First-principles data

Ca-Rh-Zn compound Ca4RhZn in C2/c, no. 15 / r²SCAN / states at the Fermi level 0.58 per eV per atom
Co-Ir-Al compound CoIrAl2 in P4/mmm, no. 123 / r²SCAN / permittivity at 633 nm (ε1) 2.1 / permittivity at 633 nm (ε2) 16
C6H14CuN2O6 in P21, no. 4 / r2SCAN+rVV10 / hole mass (along b) 3.2 m_e / hole mass (along a) 16 m_e
molybdenum cobalt phosphide (MoCoP) in Pnma, no. 62 / r²SCAN / field gradient Vzz (Mo) -9.61 ×10²¹ V/m² / field gradient's asymmetry (Mo) 0.23 / quadrupole coupling size (Mo) 5.11 MHz / highest NQR line (Mo) 1.52 MHz / field gradient Vzz (Co) -1.23 ×10²¹ V/m² / field gradient's asymmetry (Co) 0.65